Relaxed structures from a DFT study of the aqueous equilibrium [Cr(C4H4O6)(H2O)4]⁺ ⇌ [Cr(C4H3O6)(H2O)3] + H2O + H⁺; ligand, in any protonation state: L-tartrate

They can include metastable forms and fragments. Learned potentials proposed many of the starting structures.

A dissolved species (4 C, 1 Cr, 9 H and 9 O atoms, quartet), relaxed in B3LYP-D4 in a continuum of water:
23
pbc="F F F"
Cr -0.735 0.656 0.263
O 0.826 1.472 -0.592
C 1.423 0.661 -1.418
O 2.439 0.946 -2.05
C 0.73 -0.712 -1.5
O -0.626 -0.545 -1.175
C 1.364 -1.716 -0.507
O 2.658 -2.094 -0.922
C 1.382 -1.233 0.955
O 0.437 -0.456 1.364
O 2.285 -1.646 1.691
H 0.85 -1.122 -2.516
H 0.683 -2.59 -0.509
O -0.784 2.139 1.735
O -2.028 1.873 -0.788
O -2.367 -0.207 1.179
H -2.216 -1.101 1.532
H -2.487 1.459 -1.538
H 0.074 2.54 1.954
H 3.162 -2.302 -0.114
H -1.185 1.886 2.584
H -3.182 -0.259 0.65
H -2.705 2.351 -0.28

A dissolved species (4 C, 1 Cr, 11 H and 10 O atoms, quartet), relaxed in B3LYP-D4 in a continuum of water:
26
pbc="F F F"
Cr 1.293 0.16 -0.627
O 0.603 1.786 0.319
C -0.246 1.571 1.267
O -0.752 2.449 1.971
C -0.611 0.087 1.469
O 0.225 -0.739 0.688
C -2.093 -0.132 1.115
O -2.325 0.405 -0.191
C -2.474 -1.627 1.1
O -3.565 -2.018 1.484
O -1.575 -2.445 0.591
H -0.492 -0.149 2.542
H -2.729 0.376 1.852
O 2.917 0.206 0.658
O 2.4 1.339 -1.943
O 1.987 -1.387 -1.467
O -0.289 0.276 -1.913
H -0.702 -1.905 0.467
H -3.275 0.421 -0.389
H 3.682 -0.308 0.35
H 3.254 1.094 0.868
H 2.806 0.853 -2.681
H 1.918 2.08 -2.347
H 1.518 -2.201 -1.228
H -1.151 0.275 -1.418
H -0.322 -0.468 -2.537

A dissolved species (4 C, 1 Cr, 9 H and 9 O atoms, quartet), relaxed in B3LYP-D4 in a continuum of water:
23
pbc="F F F"
Cr 0.939 -0.674 0.287
O -0.725 -1.698 0.018
C -1.595 -1.182 -0.791
O -2.712 -1.646 -1.011
C -1.135 0.129 -1.452
O 0.309 0.143 -1.474
C -1.57 1.38 -0.665
O -2.946 1.597 -0.849
C -1.214 1.344 0.836
O -0.12 0.771 1.185
O -1.984 1.912 1.618
H -1.517 0.202 -2.478
H -0.979 2.217 -1.085
O 1.962 -2.008 -0.553
O 1.259 -1.48 2.125
O 2.558 0.578 0.421
H 0.644 -0.341 -2.251
H -3.284 1.96 -0.009
H 2.911 -1.82 -0.611
H 1.234 -0.866 2.879
H 2.066 -2.013 2.226
H 2.469 1.317 1.048
H 3.43 0.181 0.586

A dissolved species (4 C, 1 Cr, 9 H and 9 O atoms, quartet), relaxed in B3LYP-D4 in a continuum of water:
23
pbc="F F F"
Cr -0.687 0.636 0.31
O 0.798 1.388 -0.721
C 1.331 0.52 -1.534
O 2.287 0.762 -2.269
C 0.649 -0.858 -1.455
O -0.678 -0.672 -1.035
C 1.372 -1.779 -0.443
O 2.633 -2.182 -0.931
C 1.503 -1.181 0.969
O 0.576 -0.392 1.396
O 2.475 -1.517 1.654
H 0.691 -1.345 -2.443
H 0.703 -2.654 -0.322
O -0.6 2.127 1.767
O -2.013 1.884 -0.671
O -2.286 -0.209 1.296
H -2.754 -0.919 0.824
H -1.652 2.297 -1.474
H -1.381 2.696 1.873
H 3.206 -2.312 -0.153
H -0.347 1.842 2.661
H -2.971 0.389 1.639
H -2.856 1.479 -0.938

A dissolved species with 12 outer waters (4 C, 1 Cr, 33 H and 21 O atoms, quartet), relaxed in B3LYP-D4 in a continuum of water:
59
pbc="F F F"
Cr -0.09 0.588 0.125
O 1.09 1.711 -0.991
C 1.854 1.02 -1.762
O 2.779 1.522 -2.423
C 1.529 -0.485 -1.764
O 0.213 -0.645 -1.301
C 2.463 -1.299 -0.839
O 3.774 -1.39 -1.356
C 2.481 -0.801 0.614
O 1.495 -0.118 1.055
O 3.446 -1.124 1.331
H 1.643 -0.877 -2.788
H 1.998 -2.303 -0.788
O -0.174 2.075 1.557
O -1.758 1.312 -0.77
O -1.234 -0.533 1.337
H -0.802 -1.298 1.81
H -2.323 0.629 -1.235
H 0.466 2.826 1.382
H 4.368 -1.62 -0.621
H 0.057 1.71 2.461
H -2.143 -0.829 1.063
H -2.34 1.815 -0.144
O 4.297 -0.26 -3.943
H 4.316 -0.904 -3.211
H 3.763 0.459 -3.541
O 1.546 4.072 1.143
H 1.091 4.916 1.006
H 2.165 3.984 0.376
O -3.222 -0.599 -1.907
H -3.805 -0.443 -2.687
H -2.62 -1.358 -2.125
O 0.458 1.068 3.95
H 1.033 0.268 3.889
H -0.341 0.766 4.408
O -0.073 -2.579 2.599
H 0.71 -2.172 3.046
H -0.624 -2.919 3.321
O -1.897 -3.737 0.448
H -1.161 -3.466 1.024
H -2.584 -3.054 0.599
O 2.05 -1.224 3.742
H 2.547 -1.575 4.495
H 2.692 -1.151 2.996
O -1.379 -2.593 -2.112
H -0.71 -1.907 -1.84
H -1.544 -3.092 -1.281
O -4.833 -0.134 -4.094
H -5.027 0.81 -4.213
H -5.705 -0.553 -4.021
O -2.846 2.803 1.202
H -1.941 2.67 1.561
H -3.431 2.329 1.813
O -3.612 -1.491 0.592
H -3.691 -1.141 -0.332
H -4.419 -1.233 1.062
O 3.393 3.835 -0.915
H 3.431 4.623 -1.478
H 3.183 3.093 -1.527
